First-principles data

B3 AlP, (110) slab, 3.8 Å thin film / PBE+D3 / VBM depth below vacuum: 5.83 eV
tetragonal Al4CuRu [P4/mmm] / PET-OMat-S (machine-learned potential) / V/N: 16.6 Å³/atom